{"compound": "tetragonal SrAg8Al4", "space_group": "#139", "method": "r2SCAN meta-GGA", "Sr-site V_zz [×10²¹ V/m²]": 0.80, "Sr-site field-gradient asymmetry parameter": 0.00, "absolute value of the nuclear quadrupole coupling constant of strontium [MHz]": 5.91, "frequency of the uppermost Sr NQR line [MHz]": 0.985, "Al-site V_zz [×10²¹ V/m²]": -0.64, "Al-site field-gradient asymmetry parameter": 0.71}
{"compound": "trigonal (CH3NH3)2AgInBr6", "space_group": "#147", "method": "r2SCAN meta-GGA", "non-SOC r2SCAN band gap [eV]": 2.61}
{"compound": "triclinic Cd2Cr3O8", "space_group": "#2", "method": "HSE06 hybrid DFT", "computed smallest direct gap [eV]": 2.03}
{"compound": "triclinic Sn2GeF6", "space_group": "#2", "method": "r2SCAN meta-GGA", "computed smallest direct gap [eV]": 3.78, "computed fundamental gap including spin–orbit effects [eV]": 3.72}